formula  space group  functional  theoretical minimum vertical band gap [eV]
Cd2SeTe  P3m1, no. 156  DFT-r2SCAN  0.619